First-principles data

NiB (space group I4₁/amd, no. 141) by DFT-r2SCAN -> mass per unit volume 7.292 g/cm³, average nearest-neighbor distance ⟨dNN⟩ 1.932 Å, cell length a 2.939 Å, lattice parameter c 14.66 Å, smallest separation between any nickel atom and another atom 2.083 Å [measured: NiB (orthorhombic, Cmcm): density 7.17 g/cm³ (theoretical density from lattice)]
MgHg₇SSe₇ (space group P3m1, no. 156) by DFT-r2SCAN -> mass per unit volume 7.275 g/cm³, average nearest-neighbor distance ⟨dNN⟩ 2.638 Å, cell length a 4.331 Å, Hg-site bond length averaged over the 4 nearest neighbours 2.661 Å